* orthorhombic ordered LaP$_{0.75}$Sb$_{0.25}$ (Pmmm), C atom occupying a P lattice site (site 2 of 2), 1/12 substitution: SevenNet-0+D3(BJ) (machine-learned potential) substitution energy 4.45 eV
* monoclinic Mg$_{4}$W$_{3}$TeO$_{16}$ (C2): r2SCAN (remark: doubtful) hole mass (harmonic mean over directions) 4.701 m_e
* tetragonal In$_{2}$S$_{2}$Te (I4$_{1}$md), O atom occupying a S lattice site, 1/12 substitution: r²SCAN+D3(BJ)-ATM (remark: doubtful: it includes the strain energy of another functional's geometry) substitution energy -1.18 eV
* cubic HfRuCoAl (110) surface (F$\bar{4}$3m), 8.6 Å thick: HISS density of states within about 0.2 eV of the Fermi level 0.240 states/eV per atom
* Rh2Pd (P-3m1), (0001) surface, 6.6 Å film: TASK density of states within about 0.2 eV of the Fermi level 2.171 states/eV per atom
* orthorhombic TaTe$_{2}$Se$_{2}$ (Pma2): r2SCAN formation energy -0.42 eV/atom
* monoclinic ordered Mg$_{0.25}$Zn$_{0.75}$Se$_{0.5}$Te$_{0.25}$S$_{0.25}$ (Cm): PET-OMat-S (machine-learned potential) volume 25.0 Å³/atom
* Hf6NiSe2 (P31m), neutral H interstitial, 27-atom cell: LDA density of states within about 0.4 eV of the Fermi level 0.614 states/eV per atom
* MnPt2Sn4 (R-3m): r2SCAN net magnetic moment 0.56 μB/atom
* orthorhombic Rb$_{4}$IBr$_{3}$F$_{4}$ (Amm2): r2SCAN volume 27.6 Å³/atom
* monoclinic IrPt$_{3}$Ge$_{4}$ (Pm), neutral Ge vacancy (next to 1 Ir and 5 Pt), cell size N$_{atoms}$ = 32: r²SCAN+D3(BJ)-ATM+SOC density of states within about 0.4 eV of the Fermi level 0.270 states/eV per atom
* tetragonal Pt$_{4}$Cu (110) surface (I4/m), 12.9 Å thick: LDA density of states within about 0.2 eV of the Fermi level 1.439 states/eV per atom
* trigonal YInSe$_{3}$ (P3m1), neutral H in an interstitial position, cell size N$_{atoms}$ = 35: r²SCAN+D3(BJ) largest shift of a host atom 2.455 Å
* monoclinic RbSnCl$_{2}$I (P2$_{1}$/m): r2SCAN volume 37.0 Å³/atom
* Sn2SiGe2 (C2/m): PET-OMAD-S (machine-learned potential) formation energy 0.13 eV/atom
* PtPd5 (P-6m2), (11-20) surface, 8.2 Å film: HSE06 (remark: doubtful: it includes the strain energy of another functional's geometry) surface energy 1.63 J/m2
* AlB2-type ScB$_{2}$ (10$\bar{1}$1) surface (P6/mmm), 8.5 Å thick: HSE06 calculated band gap 0.00 eV; vs measured: bulk ScB2 (P6/mmm): band gap = 0 eV (a metal, no gap)
* monoclinic AgCu$_{2}$ (Cm), neutral Cu-on-Ag antisite defect (site 1 of 3), cell size N$_{atoms}$ = 36: HSE06 density of states within about 0.4 eV of the Fermi level 0.236 states/eV per atom
* monoclinic ordered ZrW$_{0.5}$Mo$_{0.5}$C$_{2}$ (P2/m), neutral Zr-on-W antisite defect, 32-atom cell, chemical potentials of the pure elements: r2SCAN formation energy -1.77 eV
* tetragonal YPd$_{5}$Ga (P4/mmm), neutral Y vacancy, 28-atom cell, chemical potentials of the pure elements: PET-OMAD-S (machine-learned potential) formation energy 5.33 eV
* LaPd2GeSb (P4/nmm): PET-OMat-S (machine-learned potential) bulk modulus 97 GPa
* tetragonal YGeS (100) surface (I4/mmm), 7.5 Å thick: r2SCAN work function 4.78 eV
* triclinic Zn$_{12}$Si$_{5}$GeO$_{24}$ (P1): r2SCAN mean distance from Ge to its 4 nearest neighbours 1.750 Å
* NiZnAl4 (Fddd), Sn substituting for Al, 1 in 16: TM density of states within about 0.4 eV of the Fermi level 0.291 states/eV per atom
* monoclinic Tl$_{2}$HfSe$_{3}$ (010) surface (P2$_{1}$/m), 7.9 Å thick: EV93 electron affinity 2.81 eV
* tetragonal Ti$_{8}$CN$_{3}$ (P$\bar{4}$m2), B atom occupying a N lattice site (site 1 of 2), 1/6 substitution: MACE-MPA-0 (machine-learned potential) substitution energy 3.06 eV
* rhombohedral Sn$_{2}$Si$_{4}$CGe$_{5}$ (R3): HSE06 formation energy 0.25 eV/atom
* cubic Fe (Fm$\bar{3}$m): r2SCAN density of states within about 0.2 eV of the Fermi level 0.796 states/eV per atom, mean Fermi velocity 4.462 10⁵ m/s, spin polarisation near the Fermi level -67.03 %
* monoclinic ordered Ta$_{0.75}$Nb$_{0.25}$CoP (Pm): PBEsol volume 12.4 Å³/atom
* monoclinic Ca$_{3}$Mg$_{7}$Ag$_{4}$ (C2/m), Zn atom occupying a Mg lattice site (site 4 of 4), 1/21 substitution: PBEsol density of states within about 0.4 eV of the Fermi level 0.526 states/eV per atom
* Ti3SiO8 (Cm): HSE06 calculated widest gap near the Fermi level 4.335 eV, calculated gap between filled and empty levels 4.335 eV
* Ca2Zn3Ga4Si (C222), Al substituting for Ga (site 3 of 3), 1 in 12: PBEsol density of states within about 0.4 eV of the Fermi level 0.254 states/eV per atom